Compound  Symmetry  Case  experiment  Functional  Remark  Result
cubic FeNi₇  Fm3̄m  lattice parameters set to FePd₇ values  -  r²SCAN+rVV10  -  density of states within about 0.2 eV of the Fermi energy 1.151 states/eV per atom; spin polarization P close to the Fermi level -67.36 %; largest atomic spin magnetic moment 3.458 Bohr magnetons
Mg4Al3GaAs4O4  P1  -  -  GGA-PBEsol  without LO-TO splitting  highest-frequency Γ mode without LO–TO splitting 591 1/cm
rhombohedral Ga₆AlP₃Bi₄  R3m  -  -  GGA-PBEsol  -  bulk elastic modulus 53 GPa
monoclinic AlGaSTe₂  Cc  -  -  optB88-vdW  -  me* 0.37 m_e
orthorhombic Cs₂ThBr₃Cl₂I  Fmm2  -  -  GGA-PBEsol  doubtful: the cell and its end members may not have kept one structure  excess enthalpy over a mechanical mixture of I4mm Cs₂ThBr₅I and I4mm Cs₂ThCl₅I -0.141 meV/atom
tetragonal Mn₂IrGe  P4/mmm  -  -  r²SCAN+rVV10  -  theoretical band gap Eg 0.00 eV
orthorhombic Li₂CdGeSe₂Te₂  Fmm2  -  -  r²SCAN  doubtful: two programs disagree under PBEsol  atomic volume 27.7 Å³/atom
RbAg3Te2  P-3m1  -  -  r²SCAN+rVV10  -  theoretical band gap Eg 1.72 eV
tetragonal Cu₄SnTe₄  I4̄2m  -  -  BLYP  doubtful: it includes the strain energy of another functional's geometry  ΔHf 0.02 eV per atom
hexagonal Ni₃In₂Ge  P6/mmm  -0.8% equibiaxial strain in (112̄0)  -  GGA-PBEsol  -  lowest optical phonon frequency at Γ (imaginary shown as negative) -26.79 1/cm
wurtzite MgSe  P63mc  +2% biaxial strain in the (0001) plane  unstrained MgSe (zinc blende, F-43m): band gap = 4.05 eV (300 K)  RS-DDH  -  theoretical band gap Eg 4.00 eV
Cd2MgHg2ZnS6  Cm  -3% biaxial strain in the (001) plane, other dimensions held  -  r²SCAN  -  strain energy 19.40 meV/atom; direction-averaged in-plane stress σip (positive for tension) -4.588 GPa